{"formula": "TiSi2", "sg": "#70", "case": "diffusion of interstitial chromium, lattice parameters a < b < c", "xc": "PBEsol on r2SCAN geometries", "remark": "not checked against measurements; a lower path may be missing", "migration barrier (along [1-10]) [eV]": 0.61, "migration barrier (in all three dimensions) [eV]": 0.70, "solution energy at the highest saddle (against bulk Cr) [eV]": 3.43}
{"formula": "TaN", "sg": "P-62m", "case": "W migration by the vacancy mechanism, on Ta's site, paired with a vacancy of Ta", "xc": "RPBE on r2SCAN geometries", "remark": "not checked against measurements; a lower path may be missing; activation energies built on it missed their lab check", "migration barrier (within the (001) plane) [eV]": 4.21, "upper bound on the migration barrier (in all three dimensions) [eV]": 5.41, "top of the highest hop in which the guest moves (above the lowest guest-vacancy pair) [eV]": 4.16}
{"formula": "RhSi", "sg": "#62", "case": "vacancy-mediated migration of scandium, Rh-substitutional, in a pair with V_Rh, axes chosen so that c > a > b", "xc": "PBEsol on r2SCAN geometries", "remark": "not checked against measurements; an upper bound; activation energies built on it missed their lab check", "migration barrier (along [010]) [eV]": 3.06, "upper bound on the migration barrier (within the (001) plane) [eV]": 3.07, "upper bound on the migration barrier (in all three dimensions) [eV]": 3.64, "top of the highest hop in which the guest moves (above the lowest guest-vacancy pair) [eV]": 1.60}
{"formula": "diffusion of the pair of substitutional Mo and a vacancy on Ni sites along the Σ5 (310)[001] symmetric tilt grain boundary in CsCl-type NiAl", "xc": "RPBE", "remark": "not checked against measurements; a path might leave an antisite behind; may depend on the cell's width; a lower path may exist", "migration barrier (along [1-30]) [eV]": 3.68, "migration barrier in the easiest direction minus the bulk's [eV]": -0.23, "migration barrier in the easiest direction minus the bulk's, plus the segregation energy [eV]": -1.14}
{"formula": "IrAl", "sg": "#221", "case": "vacancy-mediated migration of tin, from substitutional Sn on the Ir sublattice plus an Ir vacancy, the most stable pair having Sn on an Al site", "xc": "optB86b-vdW on r2SCAN geometries", "remark": "not checked against measurements; a lower resting form in this method isn't counted; activation energies built on it missed their lab check", "migration barrier (in all three dimensions) [eV]": 3.73, "top of the highest hop in which the guest moves (above the lowest guest-vacancy pair) [eV]": 3.73}
{"formula": "ZrB2", "sg": "#191", "case": "diffusion of interstitial antimony", "xc": "PBEsol on r2SCAN geometries", "remark": "not checked against measurements", "migration barrier (within the (001) plane) [eV]": 3.38, "upper bound on the migration barrier (in all three dimensions) [eV]": 5.88, "energy of the true interstitial above the lowest form, where it takes a host atom's site [eV]": 3.80, "migration barrier as a true interstitial, never resting on a host atom's site [eV]": 2.31}
{"formula": "diffusion of the pair of substitutional Ru and a vacancy on Al sites in bulk L12 Al3Sc", "xc": "GGA-PBEsol", "remark": "not checked against measurements", "migration barrier [eV]": 2.00}
{"formula": "diffusion of the interstitial C along the Σ3 (112)[1-10] symmetric tilt grain boundary in fluorite CoSi2", "xc": "GGA-PBEsol", "remark": "not checked against measurements; some host atoms leave their sites in the lowest form", "migration barrier (along [1-10]) [eV]": 1.08, "migration barrier (along [11-1]) [eV]": 1.70}